* H-decorated V_Ga near the Al₂SiO₅/GaN(0001) interface, 3.5 Å into the GaN from interface 1, the Ga face, (0001), of GaN against Al2SiO5: HISS (remark: one site in one model; not checked against measurements) dissociation energy for release of a free H atom, defect charge q = 0 in both initial and final states 4.88 eV, dissociation energy for release of a free H atom, defect charge q = -1 in both initial and final states 5.11 eV, dissociation energy for release of a free H atom, defect charge q = -2 in both initial and final states 5.09 eV, binding energy with respect to free atomic hydrogen for a Fermi level at the GaN conduction-band edge (positive means favourable) 3.94 eV
* α-Al₂O₃ [R-3c], interstitial Ta atom, charge +2, spin 1/2, about Ci symmetry, nucleus: Al with 6 O at 1.80 to 2.00 Å, 2.91 Å from the atom with the most spin, mean of 2 alike: HSE06 (remark: this charge is never the stable one; the isotropic part lacks core polarization) ²⁷Al Fermi contact coupling A_iso 12.2 MHz, ²⁷Al anisotropic hyperfine constant b (A∥ = a + 2b) 0.68 MHz
* bare TiO₂ anatase (101) surface, surface O atom (bonded to 2 Ti, and to Ta of the adsorbate; level with the adsorbate-free surface's top heavy atom; one of 2 alike) beside the adsorbed product of the step Ta(NMe2)5 → Ta(NMe2)4* + NMe2*, coverage 0.86 per nm²: PBEsol ΔSCF on r²SCAN+rVV10 geometries (remark: its lab check passed, but had no case like this; the product may have lower forms) O 1s core-level binding energy (CLBE, from the surface's pre-adsorption vacuum level, aligned to one measured peak) 535.90 eV, O 1s BE shift from the substrate signal 0.23 eV
* amorphous InGaZnO_x (In/Ga/Zn molar ratio 3/1/1), In atom (with a share of the trapped electrons; neighbours O at 2.21, 2.23, 2.29 and 2.42 Å; nearest metal In at 3.22 Å; 1.77 Å from the defect) at an O vacancy (charge 0; the missing O was bonded to 4 In; nearest metals In at 1.8 Å, In at 2.1 Å, In at 2.4 Å, In at 2.6 Å and In at 3.8 Å): r²SCAN ΔSCF (remark: not checked against measurements; a learned potential made the glass) In 3d core-level binding energy shift relative to the In average in the defect-free film -0.14 eV
* gas-phase dissociative electron attachment e⁻ + Co(CO)2(NO)(PMe3) → Co(CO)2(NO)⁻ + PMe3: B2GP-PLYP-D3(BJ)//ωB97X-D3(BJ) (remark: not checked against measurements) thermochemical reaction threshold ΔE(0 K) 0.37 eV
* α-AlF3(01-12) at its fivefold site, ligand transfer F* + Ga(NMe2)3 → NMe2* + GaF(NMe2)2, which hands NMe2 to a top Al atom (originally bonded to 5 F), 1.92 nm² cell: r²SCAN+rVV10 (remark: this method missed its lab check on barriers; a higher saddle may lie on the way; a lower path may exist; other bonds change too; the saddle may be that of another motion) effective activation energy Ea,eff (largest uphill climb from any state to a later one, desorption included) 4.17 eV
* polar Pca2₁ HfO₂ with anion-site N at 3.12% and charge-compensating O vacancies at 1.56% of the O sites, clamped to the polar phase's (111) plane at 0% biaxial strain, in its own lowest orientation, Hf32O61N2 cell: HSE06 on r²SCAN+rVV10 geometries (remark: not checked against measurements) relative energy (polar Pca2_1 film = 0) 0.0 meV per formula unit
* clean Rh(111), ordered monolayer of the carboxylic acid C12H25NO2 (R-COOH → RCOO* + ½ H2, R = 11-aminoundecyl), 4.02 molecules per nm², 1 per cell: rev-vdW-DF2 (remark: this kind of calculation missed its lab check; such tilts were far too large) cant angle of the chains from the surface normal 45 degrees
* Ti₂AlN [P6₃/mmc], Cr diffusion via vacancies, on Al's site, paired with a vacancy of Al: r2SCAN m_Cr at the TS 3.32 μ_B, relaxation volume at the saddle point 2.9 Å3, minimum Cr-Ti distance at the transition state 2.82 Å, minimum Cr-Al distance at the transition state 2.90 Å
* GaN [P6₃mc], struck Ga lattice atom, wurtzite structure, bonded to 4 N, 192-atom cell at 0 K, kicked along [-0.73 1 -0.27 -0.28], 43° from pointing at a bonded neighbour, on a line that passes 1.0 Å from the N atom 3.6 Å ahead, one trajectory after a recoil of 61.6 eV: RPBE on r²SCAN geometries (remark: not checked against measurements) maximum potential energy along the trajectory relative to the perfect crystal 44.99 eV
* amorphous In-Zn oxide (In:Zn = 5:1), O atom (bonded to 4 In; 3.00 Å from the defect) at an O vacancy (charge +2; the missing O was bonded to 4 In; nearest metals In at 2.3 Å, In at 2.7 Å, In at 2.7 Å, In at 2.8 Å and In at 3.4 Å): HSE06 on r²SCAN geometries (remark: such values missed their lab check; a learned potential made the glass) ¹⁷O NMR quadrupolar coupling parameter C_Q 1.91 MHz
* RuTi [Pm-3m], Ca diffusion via vacancies, starting from Ca on Ru's site and a vacancy of Ru, whose lowest pair has Ca moved to Ti's site: PBEsol on r²SCAN geometries (remark: not checked against measurements; a structure wasn't relaxed in its final electronic state; may not be converged with the cell's size; the host rearranges differently round the pair and the lone vacancy) solute–vacancy binding enthalpy at 0 K (positive when the pair is bound) 0.22 eV
* amorphous indium zinc oxide with an atomic In:Zn ratio of 1:3, Zn atom (bonded to 4 O; 3.08 Å from the defect) at an O vacancy holding one H (charge -1; as H on metal; the missing O was bonded to 1 In and 3 Zn; nearest metals Zn at 1.9 Å, Zn at 2.1 Å, Zn at 2.1 Å, In at 2.2 Å and Zn at 3.1 Å): r2SCAN (remark: not checked against measurements; a learned potential made the glass; it may ionize in a larger cell; metals trap two of the electrons, and in HSE06 such forms are almost never as stable as charge +1; without the cell's charged background, about 0.2 eV higher per unit of positive charge; with the core hole its sign may differ) initial-state Zn 1s core-level binding energy shift relative to the Zn average in the defect-free film 0.39 eV, initial-state ΔBE(Zn 1s) vs. the same atom without the defect -0.03 eV
* amorphous InGaZnO_x (In/Ga/Zn molar ratio 2/1/3), H atom (neighbours Zn at 1.64 Å (which has 3 O), Zn at 1.68 Å (3 O); nearest O at 2.86 and 2.89 Å) at an O vacancy holding two H (charge 0; as two H on metals; the missing O was bonded to 1 Ga and 3 Zn; nearest metals Zn at 1.9 Å, Zn at 2.0 Å, Zn at 2.5 Å, Ga at 3.2 Å and Zn at 3.3 Å): LAK on r²SCAN geometries (remark: such values missed their lab check, which had only other elements; a learned potential made the glass) NQCC C_Q for ²H 0.056 MHz, ηQ 0.72
* sinoite (Si₂N₂O), B-O pair (B_Si–O_N), charge -1, spin 1/2, about C1 symmetry, nucleus: Si with 1 O at 1.65 Å and 3 N at 1.69 to 1.75 Å, 3.07 Å from the atom with the most spin: DD-PBE0 on HSE06 geometries (remark: this charge is never the stable one; the isotropic part lacks core polarization) isotropic hyperfine constant a(²⁹Si) -174 MHz, silicon-29 dipolar hyperfine coupling constant (A∥ − A_iso)/2 -6.56 MHz
* clean rutile-type GeO₂(110), etch step *GeF3 + HF(g) → *GeF3-F + H (on 1 O) (HF splitting its H-F bond; once the site has reacted with 3 HF), 1.07 nm² cell: HSE06-D3(BJ)//r²SCAN+rVV10 (remark: sensitive to the slab's thickness) computed electronic band gap of the thin slab prior to the step, with surface states included 3.49 eV, HOMO level of the slab before the etch step (E_vac = 0) -8.76 eV, lowest unoccupied level of the slab relative to the vacuum level before reaction -5.27 eV, computed band gap of the thin slab with adsorbed products, including surface states 3.51 eV